Calculated properties

[PBEsol] InGaNAs in R3m: mean atomic volume = 19 Å³/atom